When cesium sodium indium chloride (space group Fm$\bar{3}$m) is calculated with G0W0 from r²SCAN, before the exciton, the calculated G0W0 band gap without excitonic effects is 6.23 eV.

When LaCs$_{3}$I$_{4}$Br$_{2}$ (space group P$\bar{4}$) is calculated with G0W0 from r²SCAN, before the exciton, the calculated G0W0 band gap without excitonic effects is 6.04 eV.

We ran G0W0 from r²SCAN, before the exciton on RaAsS$_{3}$ (space group P2$_{1}$/c) and found that its calculated G0W0 band gap without excitonic effects is 3.91 eV.

When ordered Rb$_{0.5}$K$_{0.5}$IO$_{3}$ (space group R3) is calculated with G0W0 from r²SCAN, before the exciton, the calculated G0W0 band gap without excitonic effects is 6.99 eV.